Hg on Si's site in beta-Si3N4 (space group P63/m) (charge -1, spin 1/2, about Cs symmetry) was studied in DFT-HSE06, where its N↑ − N↓ summed over all Hg atoms equals 0.15 electrons, its N↑ − N↓ summed over all N atoms equals 0.83 electrons and its N↑ − N↓ summed over all Si atoms equals 0.02 electrons.

Within r²SCAN on HSE06 geometries, a substitutional mercury impurity at the titanium site (HgTi) in rutile (titanium dioxide) (spin-1/2 center with charge -1 and approximate inversion symmetry (Ci)) (remark: this charge is never the stable one) is found to have a N↑ − N↓ summed over all Hg atoms of 0.23 electrons, a N↑ − N↓ summed over all O atoms of 0.77 electrons and a N↑ − N↓ summed over all Ti atoms of 0.00 electrons.